Simulation summary

1. the reaction CCHCCHO* + O* → CCHCCO* + OH* on Ru(10-15): harmonic transition-state theory on optB88-vdW//rev-vdW-DF2 (remark: the same calculation in rev-vdW-DF2 missed its lab check on barriers; a much lower path may exist) log10(kf/s⁻¹) at 200 °C, per site at unit coverages -9.1, log10(kf/s⁻¹) at 300 °C, per site at unit coverages -5.1, log10(kf/s⁻¹) at 400 °C, per site at unit coverages -2.3, log10 of the site-normalized backward rate constant in s⁻¹ at unit coverages, 300 °C -1.2